1. CaO (quicklime), S atom occupying an O lattice site, in the growth regime where the defect forms most readily: r²SCAN with HSE06 band edges defect formation energy of the +2 charge state for EF at the valence band edge 1.63 eV, defect formation energy of the +1 charge state for EF at the valence band edge 1.40 eV